First-principles data

According to rev-vdW-DF2, SiPh(OMe)3 adsorbed on bare Co(0001) (0.68 intact molecules per nm²) (remark: the same calculation in r2SCAN+rVV10 missed its lab check) has an energy of adsorption, negative when adsorption is favorable of -2.42 eV.

According to optB88-vdW//rev-vdW-DF2, RuOF adsorbed on Ru(0001) precovered with 7.9 O per nm² (1.02 nm² cell) (remark: the same calculation in rev-vdW-DF2 missed its lab check on clean surfaces) has an Ead (negative = bound) of -3.69 eV and a shift in adsorption energy vs. the clean surface (positive if weaker) of 1.22 eV.

At the RPBE-D3//r2SCAN+rVV10 level, SiH₂I₂ on 1 ML OH-capped 4H-SiC(0001) (one OH atop each top Si) (1.02 intact molecules per nm²) (remark: not checked against measurements; an idealized termination) shows an energy of adsorption, negative when adsorption is favorable of -0.39 eV.

According to RPBE//rev-vdW-DF2, CH₃I adsorbed on the Ir (111) facet (remark: the same calculation in rev-vdW-DF2 missed its lab check) has an Ead (negative = bound) of -0.27 eV and a formation energy referenced to gas-phase CH₄, HI and H₂ of 0.47 eV.

According to RPBE-D3//r2SCAN+rVV10, NF₃ adsorbate on a fluorinated m-HfO₂(-111) slab, 18.3 F atoms/nm² (0.76 intact molecules per nm²) (remark: not checked against measurements; the surface is metastable, as it has a lower form) has an energy of adsorption, negative when adsorption is favorable of -0.02 eV.

At the r2SCAN+rVV10//rev-vdW-DF2 level, O-precovered Mo(110) (8.0 O per nm²) with adsorbed CO (simulation cell of 1.12 nm² in the surface plane) (remark: the same calculation in rev-vdW-DF2 missed its lab check on clean surfaces) shows an Ead (negative = bound) of -1.64 eV and a shift in adsorption energy vs. the clean surface (positive if weaker) of 0.52 eV.

According to RPBE-D3//r2SCAN+rVV10, ZnEt2 adsorbed on hydroxylated bixbyite In2O3(111), with 3.4 bridging OH per nm² (coverage 0.56 per nm², intact) (remark: not checked against measurements; at best metastable, as a reacted form is lower in r2SCAN+rVV10; a bond of the surface opens) has an energy of adsorption, negative when adsorption is favorable of -0.54 eV.

At the rev-vdW-DF2 level, the HfBr₄ adsorption complex on clean Cu(111) (1.14 intact molecules per nm²) (remark: the same calculation in r2SCAN+rVV10 missed its lab check) shows an energy of adsorption, negative when adsorption is favorable of -1.27 eV.

At the RPBE//rev-vdW-DF2 level, Al(CH3CH(CH2)CH3)2Cl adsorbed on Al-terminated θ-CuAl2(001) (remark: the same calculation in rev-vdW-DF2 missed its lab check) shows an Ead (negative = bound) of -0.29 eV and a ΔEf [Al(s), CH₄(g), HCl(g), H₂(g) reference] of 4.96 eV.

According to ωB97M-V//r2SCAN+rVV10, AsH3 adsorbed on Si(100)-(2×1), with one OH and one H on each dimer, and every OH on the same side of the row (coverage 0.85 per nm², intact) (remark: not checked against measurements) has an energy of adsorption, negative when adsorption is favorable of -0.28 eV.

At the ωB97M-V//r2SCAN+rVV10 level, benzaldehyde adsorbed on amorphous SiO2 with 4.1 F per nm² (0.69 intact molecules per nm²) (remark: not checked against measurements; one small patch, and a learned potential made the glass; the surface is metastable, as it has a lower form) shows an energy of adsorption, negative when adsorption is favorable of -0.88 eV.

At the optB88-vdW//rev-vdW-DF2 level, 1,3-cyclohexadiene adsorbed on Ni(111) (chd: 1,3-cyclohexadiene) (remark: the same calculation in rev-vdW-DF2 missed its lab check) shows an Ead (negative = bound) of -1.71 eV and a formation energy with CH₄(g) and H₂(g) as reference states of 4.79 eV.